Simulation summary

At the DFT-r2SCAN level, B at the Mo(110)/β-Si3N4(0001) coincidence interface (solute coverage 1 atom per 1.05 nm², 15:2 coincidence cell, 19.5° rotation, Si3N4 strained 3.6% and 1.5%) (remark: this method missed its lab check; an idealized interface, with no sites tried inside the Si3N4; the fracture surfaces are metastable; includes a transfer of charge that parted faces wouldn't have) shows a solute-induced change in the work of separation per solute atom in the Rice-Wang model, solute on the Si3N4 side after fracture (negative = embrittling) of -1.72 eV and a shift in the work of separation per unit interface area due to segregation, for cleavage leaving the solute on Si3N4 of -0.26 J/m2.
According to DFT-HSE06, a vacant O site near the interface of (001)-oriented monoclinic HfO2 on amorphous SiO2 (3.4 Å into monoclinic HfO2 from interface 1, site bonded to 3 Hf) (remark: one site in one model; this method missed its lab check) has an effective correlation energy U (negative for negative-U behavior), charge state -1 of -0.26 eV.
At the r2SCAN with HSE06 band edges level, Ba on Ge's site in zinc-blende GeSi (F-43m) (remark: not converged with the cell's size; such peaks were too low in GaN) shows a vertical emission energy for radiative electron capture by the 0 state of 0.41 eV.
At the r2SCAN on HSE06 geometries level, interstitial Nb in diamond cubic Si (Fd-3m) (charge +2, spin 3/2, about Td symmetry, nucleus: Nb with 10 Si at 2.49 to 2.79 Å, part of the defect and with the most spin) (remark: sensitive to the k-mesh) shows a net spin within the atom's Voronoi cell of 1.074 electrons.
According to r2SCAN + T-matrix and Boltzmann transport, a F interstitial in 4H-silicon carbide (4H polytype, -1 charge state, free-carrier scattering neglected, directionally averaged) (remark: this method missed its lab check on dopants that give free carriers; the defect's scattering is probably a little low) has a defect concentration giving ΔκL/κL,0 = −10% at room temperature of 1.9e+19 cm^-3 and a defect concentration giving ΔκL/κL,0 = −50% at room temperature of 3.1e+20 cm^-3.
According to HISS, H-decorated O vacancy near the interface of amorphous SiO2 on amorphous InGaZnO4 (6.4 Å deep in a-InGaZnO4, measured from interface 1) (remark: one site in one model; one charge is only metastable; the glass itself may hold the carrier; the passivant doesn't stay bonded at the defect; includes a wider rearrangement of the stack; an unsure charge correction; the same calculation in HSE06 missed its lab check) has a +3/+1 trap level above the valence band edge of amorphous InGaZnO4 of 3.62 eV.
According to rev-vdW-DF2, the (10-10) facet of hexagonal palladium silicide (Pd2Si) (P-62m, No. 189) (outer planes as cut: Pd2Si/Pd/Si/Pd at depths of 0.0/1.5/1.9/2.2 Å) (remark: not checked against measurements) has a work function of 4.87 eV. As measured, Pd2Si (P-62m) has a work function of 5.1 eV.
According to r2SCAN + T-matrix and Boltzmann transport, a Mn interstitial in wurtzite aluminum nitride (defect charge +1, concentration 1e20 cm⁻³, carrier-phonon scattering not included) (remark: this method missed its lab check on dopants that give free carriers; the defect's scattering is probably a little low) has a ⟨τph-def⁻¹⟩ at 2 THz of 0.64 ns⁻¹, a ⟨τph-def⁻¹⟩ at 3 THz of 3.4 ns⁻¹, a ⟨τph-def⁻¹⟩ at 4 THz of 11 ns⁻¹, a ⟨τph-def⁻¹⟩ at 6 THz of 53 ns⁻¹, a ⟨τph-def⁻¹⟩ at 8 THz of 99 ns⁻¹ and a ⟨τph-def⁻¹⟩ at 12 THz of 120 ns⁻¹.
According to harmonic transition-state theory on optB88-vdW//rev-vdW-DF2, the reaction IrF2* + H* → IrF* + HF* on Ir(111) (remark: the same calculation in rev-vdW-DF2 missed its lab check on barriers) has a base-10 logarithm of the per-site forward rate constant in s⁻¹ at 200 °C and unit coverages of 9.3, a base-10 logarithm of the per-site forward rate constant in s⁻¹ at 300 °C and unit coverages of 9.8, a base-10 logarithm of the per-site forward rate constant in s⁻¹ at 400 °C and unit coverages of 10.1 and a log10 of the reverse rate coefficient in s⁻¹ per surface site at 300 °C, for unit coverages of the reacting species of 6.9.
At the DFT-HSE06 level, Co on La's site in hexagonal La2O3 (P-3m1) (in its lowest form at each charge) (remark: the supercell may bias an open shell's anisotropy; not checked against measurements) shows an algebraically smallest eigenvalue of Pij, the elastic dipole tensor, in the 0 charge state (positive if the crystal expands) of -7.7 eV, a median of the three elastic dipole tensor eigenvalues for the defect with charge 0 (positive when the crystal tends to expand) of -6.8 eV and an elastic dipole tensor, max. principal value (q = 0, > 0 for expansion) of 1.9 eV.
At the r2SCAN+rVV10 level, a Cl atom (in Cl3Hf; bonded to Hf, and to W of the surface; one of 2 alike) of the adsorbed product of the step HfCl4 → HfCl3* + Cl* on adsorbate-free W (110) facet (0.88 nm⁻² coverage) (remark: the product may have lower forms) shows a bond length d(Cl-Hf) of 2.43 angstrom, a Cl–W bond length to the surface of 2.59 angstrom and a perpendicular height above the outermost heavy atom of the adsorbate-free substrate of 2.7 angstrom.
According to RPBE//r2SCAN+rVV10, the etch step (*O)3Ti(OH) + HF(g) + H2O(g) → (*O)3TiF + H2O(g) + H2O(g) (HF replacing OH, with H2O as the proton's relay; Ti in place of the reacting Si atom) on (101) surface of α-cristobalite SiO2 with a single-silanol density of 4.9 nm⁻² (1.63 nm² slab model) (remark: r2SCAN+rVV10 missed its lab check on barriers; a barrierless path may exist; a higher saddle may lie on the way; the saddle covers only a later part of the step; the saddle covers only part of the step) has a transition-state energy relative to the adsorbed products of 0.34 eV.
At the ωB97X-D3(BJ) level, the transition state of the gas-phase ligand exchange Co(CH2CHCH2)(CO)3 + Al(CH3)2Cl → CoCl(CO)3 + Al(CH2CHCH2)(CH3)2 (singlet path, step 1 of 2) shows a length of the Co–C bond that is cleaved in the reaction of 2.00 angstrom, a Mayer bond index of the Co-C bond that the reaction cleaves of 0.88, a length of the Al–Cl bond that is cleaved in the reaction of 2.15 angstrom, a Mayer bond index of the Al-Cl bond that the reaction cleaves of 1.02, a Co-Cl bond distance (bond that forms during the reaction) of 3.82 angstrom and a Co-Cl MBO (bond formed on reaction) of 0.03.
At the r2SCAN+rVV10//rev-vdW-DF2 level, C2H2 adsorbed on Si-terminated PtSi(011) (axes b < a < c) (remark: the same calculation in rev-vdW-DF2 missed its lab check) shows an Ead (negative = bound) of -2.59 eV and a formation energy (reference species: CH4(g), H2(g)) of 2.32 eV.
At the ωB97X-D3(BJ) level, the vapor-phase conversion of MoO2Cl2 and SiCl3 into MoO2Cl and SiCl4 by an abstraction mechanism shows a Δ‡S at 298 K and 1 bar (doublet PES, referenced to separated reactants) of -181.0 J/(mol K) and a vibrational zero-point component of Δ‡H on the doublet PES referenced to the separated reactants of 2.4 kJ mol⁻¹.
According to rev-vdW-DF2, the dissociation of adsorbed SiHOH into adsorbed SiOH and adsorbed H on the Ru/Si-terminated (110) surface of CsCl-type RuSi (remark: this method missed its lab check) has an Ea from the adsorbed reactant of 0.62 eV.
At the TASK on r2SCAN+rVV10 geometries level, a tetragonal PbTiO3(001) film (space group P4mm) between two short-circuited RuO2-terminated SrRuO3(001) electrodes (17 cation planes thick, ending in PbO, cubic perovskite SrRuO3 strained to fit the film, abrupt single-domain model, with Sr in place of all the outermost cations at its top interface, polarized toward the top interface) (remark: not checked against measurements; carriers spilled into the film in r2SCAN+rVV10, so barriers and fields reflect a pinned band edge, not the interface) shows an out-of-plane electric field E_film (negative if opposed to the polarization P) of -5.2 MV/cm.
At the rev-vdW-DF2 level, GeCl4 on a (2×2)-O overlayer at hcp hollows on Ru(0001), θ_O = 1/4 ML (0.99 intact molecules per nm²) (remark: not checked against measurements; at best metastable, as a reacted form is lower in r2SCAN+rVV10) shows an energy of adsorption, negative when adsorption is favorable of -0.78 eV.
According to r2SCAN + Landauer transport, the Σ31 (651)[-111] symmetric tilt grain boundary in CsCl-type RuAl (remark: this method missed its lab check on pure metals' clean boundaries) has an area-specific resistance of 0.585 fΩ m², a 1 − T̄ (T̄ = mean electron transmission probability) of 44.4 % and a conductance per area from the Landauer formula of 0.7592 ×10¹⁵ S/m².
At the rev-vdW-DF2//r2SCAN+rVV10 level, the reaction O-H* + InMe3 → O-InMe2* + CH4 (first ligand exchange) on hydroxylated (0001) surface of wurtzite-type ZnO, bearing 5.6 bridging OH groups per square nanometre (lateral cell area of 1.08 nm²) (remark: r2SCAN+rVV10 missed its lab check on barriers; the polar slab has an unscreened field) shows an activation barrier from the adsorbed state of 0.70 eV, a TS energy vs. separated reactants of -0.38 eV and a barrier for the back reaction of the adsorbed products of 1.61 eV.
According to rev-vdW-DF2, atomic Rh adsorbed on Rh(111) precovered with 7.9 CO per nm² (lateral cell area: 1.01 nm²) has a shortest bond between an Rh atom of the adsorbate and an Rh atom of the surface of 2.60 angstrom.
According to DFT-r2SCAN, AlN (wurtzite), Be content 25% and Ge content 25% of cation sites (zero pressure, one Al24Be12Ge12N48 SQS, single-domain state) (remark: not checked against measurements) has an elastic stiffness coefficient c11 (Voigt notation) of 388 GPa, an elastic stiffness coefficient c12 (Voigt notation) of 119 GPa, an elastic stiffness coefficient c13 (Voigt notation) of 92 GPa, an elastic stiffness coefficient c33 (Voigt notation) of 401 GPa and an elastic stiffness coefficient c44 (Voigt notation) of 118 GPa.
At the LAK on r2SCAN geometries level, an O atom (bonded to 3 In and 1 Ga; 3.26 Å from the defect) at an O vacancy holding one H (charge -1; as H on metal; the missing O was bonded to 1 In and 2 Ga; nearest metals Ga at 1.9 Å, Ga at 2.1 Å, In at 2.2 Å, In at 3.5 Å and Ga at 3.7 Å) in a-InGaO (In:Ga = 1:1) (remark: such values missed their lab check; a learned potential made the glass; metals trap two of the electrons, and in HSE06 such forms are almost never as stable as charge +1) shows a C_Q(¹⁷O) of -1.61 MHz.
At the DFT-r2SCAN level, interstitial O in amorphous In2O3 (mean over sites) (remark: a learned potential made the glass; not checked against measurements, and a related check on crystals missed; the RPA puts such levels lower in energy) shows an Ec − ε(0/-2) of 0.38 eV.